Computed values

Formula  Symmetry  Case  Functional  Remark  Result
amorphous phase of In-Ga-Zn-O with 1:2:1 cation stoichiometry  -  Ga atom (neighbours O at 1.79, 1.80 and 1.86 Å; nearest metal Ga at 3.03 Å; 2.61 Å from the defect) at an O vacancy holding one H (charge 0; as H on metal; the missing O was bonded to 1 In and 2 Ga; nearest metals Ga at 1.9 Å, In at 2.1 Å, Ga at 2.6 Å, Zn at 2.7 Å and In at 3.3 Å)  HSE06 on r²SCAN geometries  a learned potential made the glass; this form is never the stable one in HSE06  net s spin on the atom (in its PAW sphere) 0.031 electrons; net p spin on the atom (in its PAW sphere) 0.058 electrons; net d spin on the atom (in its PAW sphere) 0.013 electrons
alpha-quartz silicon dioxide  -  complex of a carbon atom occupying an oxygen lattice site and a gallium atom occupying a silicon lattice site, charge -1, spin 1, about C1 symmetry, nucleus: O with 2 Si at 1.61 to 1.62 Å, 3.1 Å from the atom with the most spin  DD-PBE0 on HSE06 geometries  -  isotropic ¹⁷O hyperfine coupling a -2.97 MHz; axial ¹⁷O hyperfine coupling b (A∥ = a + 2b) -1.36 MHz; quadrupole coupling eQVzz/h of ¹⁷O -5.65 MHz; net spin on the atom (in its Voronoi cell) 0.020 electrons
hydroxylated α-Al2O3(0001) (15.3 bridging OH/nm²)  -  N atom (in C6H6N; bonded to H and C, and to 2 Al of the surface; donating 2 H bonds to O) of the adsorbed product of the step OH* + aniline → NHPh* + H2O, areal coverage of 0.73 per square nanometer  r²SCAN+rVV10  the product may have lower forms  bond length N-H 1.02 Å; bond length N-C 1.40 Å; shortest bond length N-Al (to the surface) 1.92 Å; longest bond length N-Al (to the surface) 2.10 Å; shortest hydrogen-bond length from H to its acceptor (donated to O) 2.07 Å; height above the adsorbate-free surface's top heavy atom 0.2 Å
amorphous phase of In-Ga-Zn-O with 2:1:1 cation stoichiometry  -  In atom (bonded to 5 O; to 6 O without the defect; 2.52 Å from the defect) at an O vacancy (charge +2; the missing O was bonded to 4 In; nearest metals In at 2.1 Å, In at 2.5 Å, In at 2.6 Å, In at 2.7 Å and Zn at 3.6 Å)  DFT (r2SCAN)  not checked against measurements; a learned potential made the glass; without the cell's charged background, about 0.2 eV higher per unit of positive charge; with the core hole its sign may differ  initial-state In 1s binding-energy shift (relative to its element's mean in the defect-free film) -0.21 eV; initial-state In 1s binding-energy shift (relative to the same atom without the defect) 0.05 eV
Ru(0001) surface with a 1/4 ML p(2×2) oxygen adlayer in hcp hollow sites  -  N atom (bonded to 2 C, and to Ru of the surface) of intact adsorbed imidazole, areal coverage of 0.99 per square nanometer  r²SCAN+rVV10  -  shortest bond length N-C 1.33 Å; longest bond length N-C 1.38 Å; bond length N-Ru (to the surface) 2.17 Å; height above the adsorbate-free surface's top heavy atom 1.0 Å
baddeleyite-type hafnia  -  complex of a sulfur atom occupying an oxygen lattice site and the fluorine interstitial, charge +1, on the O site with 3 Hf at 2.04 to 2.14 Å, atom: Hf with 6 O at 2.07 to 2.23 Å, 1 F at 2.16 Å and 1 S at 2.93 Å, 2.2 Å from the defect  DFT (r2SCAN)  -  Bader charge of Hf (ground state) 2.66 e; change in the Bader charge of Hf (from the perfect crystal) 0.01 e
ZrO2 with the monoclinic P21/c structure, Sm acceptors on 6.25% of the cation sublattice, O-site vacancies (1.56%) providing charge compensation  -  zero pressure, one Zr30Sm2O63 SQS  DFT (r2SCAN)  not checked against measurements  shortest edge of the pseudocubic cell 5.198 Å; middle edge of the pseudocubic cell 5.234 Å; longest edge of the pseudocubic cell 5.368 Å
overall reaction Rh(CH2CHCH2)3 (g) + 9 HCOOH (g) → Rh (s) + 18 CO (g) + 33/2 H2 (g)  -  -  ωB97M(2) with measured sublimation enthalpies  the same calculation in ωB97M-V missed its lab check  reaction enthalpy at 298 K 12.64 eV
mono-H-terminated Si(111), one H per top-layer Si  -  etch step (*Si)GeI3 + H(g) → *Si• + GeHI3(g) (H• breaking the last Ge-Si back bond, from the Ge side), cell area 1.15 nm²  rev-vdW-DF2//r²SCAN+rVV10  not checked against measurements; its electronic state is in doubt  reaction energy (from the separated reactants to the adsorbed products, before desorption) -0.98 eV; desorption energy of the gaseous product 0.42 eV
a-InGaZnO4 (low density, 5.53 g/cc)  -  Zn atom (bonded to 4 O at 1.97 to 2.05 Å), melt-quench model no. 5, without defects  HSE06 on r²SCAN geometries  such values missed their lab check; a learned potential made the glass  quadrupole coupling C_Q of ⁶⁷Zn -17.9 MHz
a 6-atom Ti cluster on Mo(110)  -  lowest heaped or upright form  r²SCAN+rVV10  -  shortest Ti-Ti distance within the cluster 2.45 Å; shortest distance to a surface Mo atom 2.35 Å; net Bader charge on the cluster 3.02 e; net Hirshfeld spin moment on the cluster 3.2 μB; adhesion energy against the free cluster frozen in this shape (positive if bound) 18.63 eV
β-molybdenum disilicide  P6_222  iron interstitial, chemical potentials referenced to the elemental phases  hybrid DFT (HSE06)  an unsure finite-size correction; a lower state may be missing; a hybrid suits this metal reservoir poorly; not checked against measurements  formation energy with Fermi level in mid gap 3.84 eV; most stable charge with Fermi level in mid gap -2 e; formation energy with Fermi level at valence band top (charge -1) 4.16 eV; formation energy with Fermi level at valence band top (charge -2) 4.38 eV
CH3NH* → CH3* + NH* on Si-terminated TaSi2(10-12)  -  -  optB88-vdW//rev-vdW-DF2  not checked against measurements; the surface itself rearranges  reaction energy (each species adsorbed separately) -0.77 eV
surface decomposition of HCN* to CN* + H* on the Si termination of TiSi2(111) in the C54 phase  -  -  harmonic transition-state theory on rev-vdW-DF2  this method missed its lab check on barriers; the surface itself rearranges  log10 of the backward rate constant in s⁻¹ (300 °C, per site at unit coverages) 6.2
NiCl2 surface with (10-14) orientation  -  ligand transfer Cl* + Zn(C2H5)2 → C2H5* + ZnCl(C2H5), which hands C2H5 to a top Ni atom (originally bonded to 5 Cl), cell area 1.44 nm²  r²SCAN+rVV10  its electronic state is in doubt  zero-point correction to the reaction energy (from the separated reactants to the separated products) 0.01 eV
Al3Ti (titanium trialuminide)  I4/mmm  magnesium atom occupying an aluminum lattice site, Al sublattice 4d, Strukturbericht D0_22  r²SCAN + defect scattering theory  not checked against measurements  residual resistivity in the dilute limit (averaged over directions) 2.94 μΩ cm per at.%; residual resistivity in the dilute limit (along a) 2.57 μΩ cm per at.%; residual resistivity in the dilute limit (along c) 3.68 μΩ cm per at.%
surface fragment Al(Me-amd)Cl2 on the Al/Rh-terminated (110) face of RhAl  -  Me-amd: N,N'-dimethylacetamidinate  rev-vdW-DF2  -  shortest bond from adsorbate Al to surface Rh 2.43 Å; shortest bond from adsorbate Al to surface Al 2.89 Å; shortest bond from adsorbate N to surface Rh 2.35 Å; shortest bond from adsorbate N to surface Al 1.99 Å; shortest bond from adsorbate Cl to surface Al 2.58 Å; Al-N bond length within the adsorbate 2.03 Å
monoclinic P21/c ZrO2 doped with 6.25% Si on the cation sites  -  polar-phase (111) in-plane lattice, ε∥ = -1%, this phase in its lowest-energy epitaxial orientation, single quasirandom Zr30Si2O64 supercell  r²SCAN+rVV10  not checked against measurements; the monoclinic phase is strongly distorted; linear only in small fields  mean static permittivity (at fixed strain) 24.8; static permittivity normal to the film (at fixed strain, with its long axis at about 55° to the film's normal, its twofold axis at about 55° to the film's normal and the normal within its acute angle) 21.7; lowest principal static permittivity (at fixed strain) 17.5; middle principal static permittivity (at fixed strain) 23.6; highest principal static permittivity (at fixed strain) 33.2
Al (aluminum)  Fm-3m  suspended (111)-oriented film, 1.15 nm in thickness,, slab of 5 atomic layers, ordered O adlayer (7.3 atoms/nm²) on the top surface, 300 K, transport along [10-1]  PBEsol on rescaled r²SCAN geometries  not checked against measurements  ballistic conductance per width (Fermi level shifted by -0.2 eV) 12.7 G₀/nm; ballistic conductance per width (Fermi level shifted by -0.1 eV) 12.8 G₀/nm; ballistic conductance per width (Fermi level shifted by +0.1 eV) 13.5 G₀/nm; ballistic conductance per width (Fermi level shifted by +0.2 eV) 13.5 G₀/nm
Ni (nickel)  Fm-3m  Au solute atom at the (111) surface, substitutional Au in the topmost Ni layer at the base of a close-packed step (type B, triangular microfacet), Au–Au spacing 7.3 Å along the step, unreconstructed vicinal (332) with 11.3 Å terraces  DFT (PBEsol)  converged only to about 0.04 eV  change in the work function from the clean surface's -0.02 eV
4H-silicon carbide  -  carbon on the silicon site, 4H polytype, charge 0, C3v symmetry, local vibrational mode: the 3rd highest of 3, mainly a stretch of C-C, in a phonon gap  RPBE at r²SCAN's lattice  its lab check passed, but had no case like this  harmonic wavenumber 696 cm-1
ionizing collision of an electron with a free RuF2(CO)4 molecule producing RuF(CO)4 + F⁺ + 2e  -  -  PBE0-D3(BJ)//ωB97X-D3(BJ)  not checked against measurements  thermochemical threshold energy at 0 K 21.18 eV
SiMe3(NMe2) adsorbed on a free monolayer of WS2  -  adsorbed as the whole molecule, 0.72 per square nanometre  HSE06-D3//r²SCAN+rVV10  not checked against measurements  adsorption energy (negative if bound) -0.80 eV
fluorine–cesium neutral-atom pair in isolation  -  state: lowest found, ratio: interaction energy / unscreened nuclear repulsion energy  scalar-relativistic r²SCAN  not checked against measurements  screening function (1.8 Å apart) -0.000759; screening function (2 Å apart) -0.00131